DFT results

monoclinic ZrO2 (P21/c), C on O's site next to Ga on Zr's site, in its lowest form at each charge | HSE06 (remark: its two charges lie on unlike sites or axes; not checked against measurements) | defect level E(+1/-3) − Ev, hydrostatic strain with ΔV/V₀ = -1.5% 3.535 eV | defect level E(+1/-3) − Ev, hydrostatic strain with ΔV/V₀ = +1.5% 3.463 eV | ε(+1/-3) − E_VBM at -2% biaxial (001) strain 3.538 eV | ε(+1/-3) − E_VBM at +2% biaxial (001) strain 3.478 eV | CTL (+1/-3) referenced to the valence band edge at -1% strain, uniaxial loading along [100] 3.512 eV | CTL (+1/-3) referenced to the valence band edge at +1% strain, uniaxial loading along [100] 3.469 eV
ferroelectric orthorhombic hafnium oxide, Ta_Hf–La_Hf complex, in its lowest form at each charge | HSE06 (remark: the supercell may bias an open shell's anisotropy; not checked against measurements) | defect level E(-1/-3) − Ev, hydrostatic strain with ΔV/V₀ = -1.5% 5.304 eV | defect level E(-1/-3) − Ev, hydrostatic strain with ΔV/V₀ = +1.5% 5.207 eV | ε(-1/-3) − E_VBM at -2% biaxial (001) strain 5.176 eV | ε(-1/-3) − E_VBM at +2% biaxial (001) strain 5.291 eV | CTL (-1/-3) referenced to the valence band edge at -1% strain, uniaxial loading along [100] 5.239 eV | CTL (-1/-3) referenced to the valence band edge at +1% strain, uniaxial loading along [100] 5.270 eV
beta-gallium oxide (C2/m, monoclinic), Li_Ga–Fe_Ga complex, in its lowest form at each charge | HSE06 (remark: the supercell may bias an open shell's anisotropy; its two charges lie on unlike sites or axes; not checked against measurements) | defect level E(-1/-2) − Ev, hydrostatic strain with ΔV/V₀ = -1.5% 1.861 eV | defect level E(-1/-2) − Ev, hydrostatic strain with ΔV/V₀ = +1.5% 1.677 eV | ε(-1/-2) − E_VBM at -2% biaxial (001) strain 1.951 eV | ε(-1/-2) − E_VBM at +2% biaxial (001) strain 1.457 eV | CTL (-1/-2) referenced to the valence band edge at -1% strain, uniaxial loading along [100] 1.781 eV | CTL (-1/-2) referenced to the valence band edge at +1% strain, uniaxial loading along [100] 1.758 eV
sinoite (disilicon dinitride oxide), Al_Si–Al_Si complex, in its lowest form at each charge | HSE06 (remark: the supercell may bias an open shell's anisotropy; not checked against measurements) | defect level E(0/-1) − Ev, hydrostatic strain with ΔV/V₀ = -1.5% 0.736 eV | defect level E(0/-1) − Ev, hydrostatic strain with ΔV/V₀ = +1.5% 0.691 eV | ε(0/-1) − E_VBM at -2% biaxial (001) strain 0.815 eV | ε(0/-1) − E_VBM at +2% biaxial (001) strain 0.667 eV | CTL (0/-1) referenced to the valence band edge at -1% strain, uniaxial loading along [100] 0.730 eV | CTL (0/-1) referenced to the valence band edge at +1% strain, uniaxial loading along [100] 0.692 eV
HfSiO4 (hafnium silicate) (I41/amd, tetragonal), Va_Hf–Ti_Hf complex, in its lowest form at each charge | HSE06 (remark: not checked against measurements) | defect level E(0/-2) − Ev, hydrostatic strain with ΔV/V₀ = -1.5% 1.809 eV | defect level E(0/-2) − Ev, hydrostatic strain with ΔV/V₀ = +1.5% 1.722 eV | ε(0/-2) − E_VBM at -2% biaxial (001) strain 1.851 eV | ε(0/-2) − E_VBM at +2% biaxial (001) strain 1.679 eV | (0/-2) charge transition level above the VBM at -1% strain under uniaxial stress along [100], most favorable defect orientation 1.753 eV | (0/-2) charge transition level above the VBM at +1% strain under uniaxial stress along [100], most favorable defect orientation 1.718 eV
4H-SiC (P63mc), vanadium (V, which isn't a vacancy) on Si's site next to a vacancy of C, in its lowest form at each charge | HSE06 (remark: the spin is unsure; not checked against measurements) | defect level E(+1/0) − Ev, hydrostatic strain with ΔV/V₀ = -1.5% 1.512 eV | defect level E(+1/0) − Ev, hydrostatic strain with ΔV/V₀ = +1.5% 1.560 eV | ε(+1/0) − E_VBM at -2% biaxial (001) strain 1.568 eV | ε(+1/0) − E_VBM at +2% biaxial (001) strain 1.364 eV | (+1/0) charge transition level above the VBM at -1% strain under uniaxial stress along [100], most favorable defect orientation 1.417 eV | (+1/0) charge transition level above the VBM at +1% strain under uniaxial stress along [100], most favorable defect orientation 1.435 eV
cubic boron arsenide, Cr_B, in its lowest form at each charge | HSE06 (remark: not checked against measurements) | defect level E(0/-1) − Ev, hydrostatic strain with ΔV/V₀ = -1.5% 1.142 eV | defect level E(0/-1) − Ev, hydrostatic strain with ΔV/V₀ = +1.5% 1.115 eV | defect level (0/-1) above Ev with -2% biaxial strain in the (001) plane, in the energetically preferred orientation 1.124 eV | defect level (0/-1) above Ev with +2% biaxial strain in the (001) plane, in the energetically preferred orientation 0.883 eV | (0/-1) charge transition level above the VBM at -1% strain under uniaxial stress along [110], most favorable defect orientation 1.062 eV | (0/-1) charge transition level above the VBM at +1% strain under uniaxial stress along [110], most favorable defect orientation 1.129 eV
low quartz (silica), F_O–Al_Si complex, in its lowest form at each charge | HSE06 (remark: the supercell may bias an open shell's anisotropy; not checked against measurements) | defect level E(+1/0) − Ev, hydrostatic strain with ΔV/V₀ = -1.5% 0.103 eV | defect level E(+1/0) − Ev, hydrostatic strain with ΔV/V₀ = +1.5% 0.104 eV | ε(+1/0) − E_VBM at -2% biaxial (001) strain 0.090 eV | ε(+1/0) − E_VBM at +2% biaxial (001) strain 0.099 eV | (+1/0) charge transition level above the VBM at -1% strain under uniaxial stress along [100], most favorable defect orientation 0.113 eV | (+1/0) charge transition level above the VBM at +1% strain under uniaxial stress along [100], most favorable defect orientation 0.107 eV
cubic boron nitride, Va_N–Mg_B complex, in its lowest form at each charge | HSE06 (remark: not checked against measurements) | defect level E(0/-1) − Ev, hydrostatic strain with ΔV/V₀ = -1.5% 4.630 eV | defect level E(0/-1) − Ev, hydrostatic strain with ΔV/V₀ = +1.5% 4.605 eV | defect level (0/-1) above Ev with -2% biaxial strain in the (001) plane, in the energetically preferred orientation 4.279 eV | defect level (0/-1) above Ev with +2% biaxial strain in the (001) plane, in the energetically preferred orientation 4.291 eV | (0/-1) charge transition level above the VBM at -1% strain under uniaxial stress along [110], most favorable defect orientation 4.489 eV | (0/-1) charge transition level above the VBM at +1% strain under uniaxial stress along [110], most favorable defect orientation 4.488 eV
zinc-blende gallium phosphide, Va_P–Zn_Ga complex, in its lowest form at each charge | HSE06 (remark: not checked against measurements) | defect level E(+2/0) − Ev, hydrostatic strain with ΔV/V₀ = -1.5% 0.392 eV | defect level E(+2/0) − Ev, hydrostatic strain with ΔV/V₀ = +1.5% 0.607 eV | defect level (+2/0) above Ev with -2% biaxial strain in the (001) plane, in the energetically preferred orientation 0.208 eV | defect level (+2/0) above Ev with +2% biaxial strain in the (001) plane, in the energetically preferred orientation 0.504 eV | (+2/0) charge transition level above the VBM at -1% strain under uniaxial stress along [110], most favorable defect orientation 0.374 eV | (+2/0) charge transition level above the VBM at +1% strain under uniaxial stress along [110], most favorable defect orientation 0.503 eV
cubic diamond (carbon), C_i–Al_C complex, in its lowest form at each charge | HSE06 (remark: the spin is unsure) | defect level E(0/-1) − Ev, hydrostatic strain with ΔV/V₀ = -1.5% 2.600 eV | defect level E(0/-1) − Ev, hydrostatic strain with ΔV/V₀ = +1.5% 2.461 eV | defect level (0/-1) above Ev with -2% biaxial strain in the (001) plane, in the energetically preferred orientation 2.326 eV | defect level (0/-1) above Ev with +2% biaxial strain in the (001) plane, in the energetically preferred orientation 2.265 eV | (0/-1) charge transition level above the VBM at -1% strain under uniaxial stress along [110], most favorable defect orientation 2.496 eV | (0/-1) charge transition level above the VBM at +1% strain under uniaxial stress along [110], most favorable defect orientation 2.441 eV
cassiterite (tin dioxide), Nb_Sn–Al_Sn complex, in its lowest form at each charge | HSE06 (remark: the supercell may bias an open shell's anisotropy; not checked against measurements) | defect level E(+1/0) − Ev, hydrostatic strain with ΔV/V₀ = -1.5% 0.361 eV | defect level E(+1/0) − Ev, hydrostatic strain with ΔV/V₀ = +1.5% 0.406 eV | ε(+1/0) − E_VBM at -2% biaxial (001) strain 0.357 eV | ε(+1/0) − E_VBM at +2% biaxial (001) strain 0.420 eV | CTL (+1/0) referenced to the valence band edge at -1% strain, uniaxial loading along [100] 0.383 eV | CTL (+1/0) referenced to the valence band edge at +1% strain, uniaxial loading along [100] 0.388 eV
diamond-cubic germanium, Va_Ge–S_Ge complex, in its lowest form at each charge | HSE06 (remark: the spin is unsure) | defect level E(+1/0) − Ev, hydrostatic strain with ΔV/V₀ = -1.5% 0.032 eV | defect level E(+1/0) − Ev, hydrostatic strain with ΔV/V₀ = +1.5% 0.039 eV | defect level (+1/0) above Ev with -2% biaxial strain in the (001) plane, in the energetically preferred orientation 0.071 eV | (+1/0) charge transition level above the VBM at -1% strain under uniaxial stress along [110], most favorable defect orientation 0.051 eV | (+1/0) charge transition level above the VBM at +1% strain under uniaxial stress along [110], most favorable defect orientation 0.014 eV
β-silicon nitride, Ge_Si–C_N complex, in its lowest form at each charge | HSE06 (remark: the supercell may bias an open shell's anisotropy; not checked against measurements) | defect level E(+1/0) − Ev, hydrostatic strain with ΔV/V₀ = -1.5% 1.297 eV | defect level E(+1/0) − Ev, hydrostatic strain with ΔV/V₀ = +1.5% 1.157 eV | ε(+1/0) − E_VBM at -2% biaxial (001) strain 1.162 eV | ε(+1/0) − E_VBM at +2% biaxial (001) strain 1.353 eV | (+1/0) charge transition level above the VBM at -1% strain under uniaxial stress along [100], most favorable defect orientation 1.210 eV | (+1/0) charge transition level above the VBM at +1% strain under uniaxial stress along [100], most favorable defect orientation 1.238 eV
cubic yttrium oxide (Ia-3, cubic), H_i–Ge_Y complex, in its lowest form at each charge | HSE06 (remark: its two charges lie on unlike sites or axes; not checked against measurements) | defect level E(+2/0) − Ev, hydrostatic strain with ΔV/V₀ = -1.5% 3.386 eV | defect level E(+2/0) − Ev, hydrostatic strain with ΔV/V₀ = +1.5% 3.191 eV | defect level (+2/0) above Ev with -2% biaxial strain in the (001) plane, in the energetically preferred orientation 3.368 eV | defect level (+2/0) above Ev with +2% biaxial strain in the (001) plane, in the energetically preferred orientation 3.114 eV | (+2/0) charge transition level above the VBM at -1% strain under uniaxial stress along [110], most favorable defect orientation 3.300 eV | (+2/0) charge transition level above the VBM at +1% strain under uniaxial stress along [110], most favorable defect orientation 3.261 eV
wurtzite BeO (P63mc), B on Be's site next to Li on Be's site, in its lowest form at each charge | HSE06 (remark: the pair may not be bound; its two charges lie on unlike sites or axes; not checked against measurements) | defect level E(0/-2) − Ev, hydrostatic strain with ΔV/V₀ = -1.5% 8.078 eV | defect level E(0/-2) − Ev, hydrostatic strain with ΔV/V₀ = +1.5% 7.874 eV | ε(0/-2) − E_VBM at -2% biaxial (001) strain 8.192 eV | ε(0/-2) − E_VBM at +2% biaxial (001) strain 7.631 eV | (0/-2) charge transition level above the VBM at -1% strain under uniaxial stress along [100], most favorable defect orientation 7.996 eV | (0/-2) charge transition level above the VBM at +1% strain under uniaxial stress along [100], most favorable defect orientation 7.897 eV
cubic scandium oxide, Va_Sc–N_O complex, in its lowest form at each charge | HSE06 (remark: its two charges lie on unlike sites or axes; not checked against measurements) | defect level E(+4/+2) − Ev, hydrostatic strain with ΔV/V₀ = -1.5% 1.021 eV | defect level E(+4/+2) − Ev, hydrostatic strain with ΔV/V₀ = +1.5% 1.143 eV | (+4/+2) charge transition level above the VBM at -1% strain under uniaxial stress along [110], most favorable defect orientation 1.059 eV | (+4/+2) charge transition level above the VBM at +1% strain under uniaxial stress along [110], most favorable defect orientation 1.107 eV
c-indium oxide, Zr_In–N_O complex, in its lowest form at each charge | HSE06 (remark: the pair may not be bound; its two charges lie on unlike sites or axes; not checked against measurements) | defect level E(+2/0) − Ev, hydrostatic strain with ΔV/V₀ = -1.5% 1.437 eV | defect level E(+2/0) − Ev, hydrostatic strain with ΔV/V₀ = +1.5% 1.490 eV | defect level (+2/0) above Ev with -2% biaxial strain in the (001) plane, in the energetically preferred orientation 1.472 eV | defect level (+2/0) above Ev with +2% biaxial strain in the (001) plane, in the energetically preferred orientation 1.521 eV | (+2/0) charge transition level above the VBM at -1% strain under uniaxial stress along [110], most favorable defect orientation 1.476 eV | (+2/0) charge transition level above the VBM at +1% strain under uniaxial stress along [110], most favorable defect orientation 1.477 eV
zircon-type ZrSiO4, H_i–La_Zr complex, in its lowest form at each charge | HSE06 (remark: the supercell may bias an open shell's anisotropy; not checked against measurements) | defect level E(+2/0) − Ev, hydrostatic strain with ΔV/V₀ = -1.5% 0.183 eV | defect level E(+2/0) − Ev, hydrostatic strain with ΔV/V₀ = +1.5% 0.194 eV | ε(+2/0) − E_VBM at -2% biaxial (001) strain 0.311 eV | ε(+2/0) − E_VBM at +2% biaxial (001) strain 0.063 eV | (+2/0) charge transition level above the VBM at -1% strain under uniaxial stress along [100], most favorable defect orientation 0.209 eV | (+2/0) charge transition level above the VBM at +1% strain under uniaxial stress along [100], most favorable defect orientation 0.151 eV
wurtzite gallium nitride (P63mc, hexagonal), P_N–Mn_Ga complex, in its lowest form at each charge | HSE06 (remark: not checked against measurements) | defect level E(+1/0) − Ev, hydrostatic strain with ΔV/V₀ = -1.5% 1.137 eV | defect level E(+1/0) − Ev, hydrostatic strain with ΔV/V₀ = +1.5% 1.073 eV | ε(+1/0) − E_VBM at -2% biaxial (001) strain 1.197 eV | ε(+1/0) − E_VBM at +2% biaxial (001) strain 0.872 eV | (+1/0) charge transition level above the VBM at -1% strain under uniaxial stress along [100], most favorable defect orientation 1.122 eV | (+1/0) charge transition level above the VBM at +1% strain under uniaxial stress along [100], most favorable defect orientation 1.096 eV
α-alumina (R-3c, rhombohedral), Ca_Al–Ca_Al complex, in its lowest form at each charge | HSE06 (remark: the pair may not be bound; the supercell may bias an open shell's anisotropy; not checked against measurements) | defect level E(-1/-2) − Ev, hydrostatic strain with ΔV/V₀ = -1.5% 1.880 eV | defect level E(-1/-2) − Ev, hydrostatic strain with ΔV/V₀ = +1.5% 1.812 eV | ε(-1/-2) − E_VBM at -2% biaxial (001) strain 1.906 eV | ε(-1/-2) − E_VBM at +2% biaxial (001) strain 1.580 eV | (-1/-2) charge transition level above the VBM at -1% strain under uniaxial stress along [100], most favorable defect orientation 1.871 eV | (-1/-2) charge transition level above the VBM at +1% strain under uniaxial stress along [100], most favorable defect orientation 1.826 eV
HfZrO4 (HZO) (Pc, monoclinic), Ta_Hf–C_O complex, an ordered alloy, in its lowest form at each charge | HSE06 (remark: its two charges lie on unlike sites or axes; not checked against measurements) | defect level E(+3/-1) − Ev, hydrostatic strain with ΔV/V₀ = -1.5% 2.856 eV | defect level E(+3/-1) − Ev, hydrostatic strain with ΔV/V₀ = +1.5% 2.874 eV | ε(+3/-1) − E_VBM at -2% biaxial (001) strain 2.829 eV | ε(+3/-1) − E_VBM at +2% biaxial (001) strain 2.906 eV | CTL (+3/-1) referenced to the valence band edge at -1% strain, uniaxial loading along [100] 2.847 eV | CTL (+3/-1) referenced to the valence band edge at +1% strain, uniaxial loading along [100] 2.877 eV